Simulation summary

Task: estimate the r2SCAN result for Au on Si's site with added H near the interface of SiO2 on Si0.75Ge0.25(001) strained to Si (3.6 Å into the Si0.75Ge0.25 from interface 1) (remark: one site in one model; this method missed its lab check).
Answer: Au–H bond length in charge state -1 1.632 Å, harmonic ν(Au-H) at charge state -1 1862 cm^-1, Au-H stretching-mode wavenumber including anharmonicity, charge state -1 1757 cm^-1, harmonic vibrational frequency of the Au-D stretch, charge -1 1321 cm^-1 and anharmonically corrected Au-D stretch wavenumber for charge state -1 1268 cm^-1